Computed values

r²SCAN+rVV10 run on CaPb2I6 (space group R-3m) finished: bulk over shear modulus = 1.98, longitudinal sound speed = 2.10 km/s, transverse sound speed = 1.15 km/s, mean sound speed = 1.29 km/s, Debye temperature = 110 K, minimum lattice thermal conductivity = 0.20 W/(m K)
r2SCAN meta-GGA run on Ni2Ge (space group P63/mmc) (remark: metallic, and in good metals electrons carry most of the heat) finished: bulk over shear modulus = 3.86, longitudinal sound speed = 5.40 km/s, transverse sound speed = 2.37 km/s, mean sound speed = 2.67 km/s, Debye temperature = 353 K, minimum lattice thermal conductivity = 1.1 W/(m K)
r2SCAN meta-GGA run on orthorhombic ZrTi2Rh2In3 (space group No. 38) (remark: metallic, and in good metals electrons carry most of the heat) finished: bulk over shear modulus = 2.22, longitudinal sound speed = 5.02 km/s, transverse sound speed = 2.66 km/s, mean sound speed = 2.98 km/s, Debye temperature = 335 K, minimum lattice thermal conductivity = 0.82 W/(m K)
r2SCAN meta-GGA run on trigonal InTiNbO6 (space group No. 163) finished: bulk over shear modulus = 2.14, longitudinal sound speed = 7.30 km/s, transverse sound speed = 3.92 km/s, mean sound speed = 4.37 km/s, Debye temperature = 575 K, minimum lattice thermal conductivity = 1.6 W/(m K)
r2SCAN meta-GGA run on monoclinic lanthanum(III) molybdate (La2Mo3O12) (space group No. 15) finished: bulk over shear modulus = 2.04, longitudinal sound speed = 4.49 km/s, transverse sound speed = 2.44 km/s, mean sound speed = 2.73 km/s, Debye temperature = 328 K, minimum lattice thermal conductivity = 0.85 W/(m K)
r2SCAN meta-GGA run on tetragonal Ba2CaLa (space group No. 99) (remark: metallic, and in good metals electrons carry most of the heat) finished: bulk over shear modulus = 1.38, longitudinal sound speed = 2.53 km/s, transverse sound speed = 1.54 km/s, mean sound speed = 1.70 km/s, Debye temperature = 134 K, minimum lattice thermal conductivity = 0.22 W/(m K)
r2SCAN meta-GGA run on monoclinic Na6Ge2S7 (space group No. 15) finished: bulk over shear modulus = 2.01, longitudinal sound speed = 4.23 km/s, transverse sound speed = 2.32 km/s, mean sound speed = 2.58 km/s, Debye temperature = 270 K, minimum lattice thermal conductivity = 0.61 W/(m K)
r²SCAN+rVV10 run on monoclinic Cs2SiTe4 (space group No. 12) finished: bulk over shear modulus = 2.51, longitudinal sound speed = 2.15 km/s, transverse sound speed = 1.10 km/s, mean sound speed = 1.23 km/s, Debye temperature = 105 K, minimum lattice thermal conductivity = 0.20 W/(m K)